Computed values

We ran PBEsol on the neutral Y vacancy (V_Y) (next to 6 Mg and 6 Y) in rhombohedral MgY2 (R32) (24-site supercell, μ_Y at the Y-rich limit) and found that its ΔEf is 1.40 eV.

We ran LAK on a neutral H interstitial in TaMoSSe3 (P3m1) (24-atom cell, from the pure elements) (remark: doubtful: it includes the strain energy of another functional's geometry) and found that its ΔEf is -0.62 eV.

We ran r²SCAN on a neutral F vacancy in α-AlF3 (R-3c) (32-atom cell, Al-rich) and found that its ΔEf is 2.14 eV.

When the neutral N vacancy (Vac_N) (next to 3 Nb and 3 V) in hexagonal V2NbN3 (P-6m2) (vs. pure elements, 24 atoms/cell) is calculated with LDA (remark: doubtful: it includes the strain energy of another functional's geometry), the ΔEf is 4.75 eV.

When the neutral Sn vacancy (V_Sn) in rhombohedral GeSnSSe (R3m) (vs. pure elements, 28 atoms/cell) is calculated with rev-vdW-DF2 (remark: doubtful), the ΔEf is 1.43 eV.

When the neutral N vacancy (V_N) (next to 2 Si) in tetragonal HfSi5N8 (I-4) (vs. pure elements, 28 atoms/cell) is calculated with PBEsol, the ΔEf is 3.08 eV.

When a neutral Nb-on-Ti antisite in TiNbH4 (R-3m) (24-atom cell, from the pure elements) is calculated with PBEsol, the ΔEf is 0.74 eV.

We ran PBE on neutral Al on the Ru site (Al_Ru) in cubic RuRhAgAl (F-43m) (vs. pure elements, 32 atoms/cell) and found that its ΔEf is -1.49 eV.

We ran PBE+D3(BJ) on the neutral As vacancy (V_As) in rhombohedral In2Ga2AsP3 (R3m) (vs. pure elements, 32 atoms/cell) (remark: doubtful: it includes the strain energy of another functional's geometry) and found that its ΔEf is 2.09 eV.

When the neutral H vacancy (V_H) in cubic TiH (Fm-3m) (54-site supercell, μ_H at the H-rich limit) is calculated with PET-OMat-S (machine-learned potential), the ΔEf is 0.75 eV.

We ran MACE-MPA-0 (machine-learned potential) on the neutral Zn vacancy (V_Zn) (site 1 of 2) in rhombohedral ordered Mg0.5Zn0.5O (R3m) (vs. pure elements, 32 atoms/cell) and found that its ΔEf is 4.67 eV.

When the neutral Zr vacancy (V_Zr) in orthorhombic ZrMoS4 (Pmma) (vs. pure elements, 24 atoms/cell) is calculated with MACE-MPA-0 (machine-learned potential) (remark: doubtful: it includes the strain energy of another functional's geometry), the ΔEf is 5.84 eV.

We ran LDA on neutral Li on the Ag site (Li_Ag) in cubic Li3Ag (Fm-3m) (32-site supercell, μ_Ag at the Ag-rich limit) and found that its ΔEf is 0.88 eV.

We ran LDA on a neutral Si-on-Pt antisite (11-fold site) in Pt6Ge2Si (P31m) (27-atom cell, from the pure elements) and found that its ΔEf is 0.89 eV.

We ran PBEsol on the neutral Se vacancy (Vac_Se) in monoclinic VSeO4 (P2_1/c) (vs. pure elements, 48 atoms/cell) and found that its ΔEf is -0.70 eV.

When a neutral Si vacancy (site 1 of 2) in Ge3Si3N8 (C2) (28-atom cell, from the pure elements) is calculated with PET-OMat-S (machine-learned potential), the ΔEf is 9.86 eV.

When the neutral Mg vacancy (V_Mg) (site 2 of 2) in trigonal Mg5ZnO6 (P31m) (vs. pure elements, 36 atoms/cell) is calculated with PBE (remark: doubtful: it includes the strain energy of another functional's geometry), the ΔEf is 8.33 eV.

We ran PBE+D3 on neutral interstitial N (N_i) in trigonal ordered In0.5Al0.5N (P3m1) (vs. pure elements, 36 atoms/cell) (remark: doubtful: it includes the strain energy of another functional's geometry) and found that its ΔEf is 2.95 eV.

We ran SevenNet-0 (machine-learned potential) on the neutral Al vacancy (V_Al) in cubic CsAlO2 (Fd-3m) (vs. pure elements, 32 atoms/cell) and found that its ΔEf is 12.32 eV.

When the neutral vanadium vacancy (Vac_V) in orthorhombic TaNbVN3 (Amm2) (vs. pure elements, 30 atoms/cell) is calculated with r²SCAN (remark: doubtful: it includes the strain energy of another functional's geometry), the ΔEf is 4.32 eV.

We ran MACE-MPA-0 (machine-learned potential) on a neutral S vacancy (next to 3 Cd and 3 Sn) in Cd2SnS3 (P-3m1) (24-atom cell, from the pure elements) and found that its ΔEf is 1.47 eV.

When the neutral Ga vacancy (V_Ga) in A15 Nb3Ga (32-site supercell, μ_Nb at the Nb-rich limit) is calculated with PET-OMAD-S (machine-learned potential) (remark: doubtful), the ΔEf is 2.64 eV.

When a neutral O vacancy (site 1 of 4) in NaLiY2O4 (P21) (32-atom cell, from the pure elements) is calculated with PBEsol, the ΔEf is 6.56 eV.

When a neutral S vacancy (3-fold site) in Mo6SnS8 (R-3) (30-atom cell, from the pure elements) is calculated with PET-MAD-S 1.6 (machine-learned potential), the ΔEf is 2.54 eV.

When neutral interstitial Sn (Sn_i) in orthorhombic Li3Ag3Sn2 (Pmm2) (32-atom supercell, -1% in-plane biaxial strain, (001)-oriented in the ordered crystal's frame, pure-element reservoirs) is calculated with LDA (remark: doubtful: it includes the strain energy of another functional's geometry), the ΔEf is 1.41 eV.

We ran r²SCAN on the neutral O interstitial (O_i) in rhombohedral Al2NP (R3m) (28-atom supercell, -1.5% in-plane biaxial strain, (0001)-oriented in the ordered crystal's frame, pure-element reservoirs) (remark: doubtful: it includes the strain energy of another functional's geometry) and found that its ΔEf is -2.36 eV.

We ran LDA on a neutral Ti-on-Nb antisite in TiNbRu4Al2 (R-3m) (32-atom cell, from the pure elements) (remark: doubtful: it includes the strain energy of another functional's geometry) and found that its ΔEf is -0.32 eV.

We ran PBEsol on neutral Ag on the Au site (Ag_Au) in orthorhombic AgAuO (Cmme) (vs. pure elements, 24 atoms/cell) and found that its ΔEf is -0.14 eV.

We ran vdW-DF2 on the neutral Se vacancy (V_Se) in a sheet of Mo3Se2S4 (vs. pure elements, 36 atoms/cell) (remark: doubtful: it includes the strain energy of another functional's geometry) and found that its ΔEf is 1.48 eV.

When the neutral Li vacancy (V_Li) (site 1 of 5) in orthorhombic Li4Mg2SiSn (Cmm2) (vs. pure elements, 32 atoms/cell) is calculated with SevenNet-l3i5 (machine-learned potential), the ΔEf is -0.12 eV.

We ran LDA on neutral interstitial N (N_i) in AlN (48-site supercell, μ_N at the N-rich limit) (remark: doubtful: it includes the strain energy of another functional's geometry) and found that its ΔEf is 3.72 eV.

When the neutral Se vacancy (V_Se) (site 2 of 6) in monoclinic HfZr3S2Se6 (Pm) (vs. pure elements, 24 atoms/cell) is calculated with PBEsol (remark: doubtful: it includes the strain energy of another functional's geometry), the ΔEf is 3.41 eV.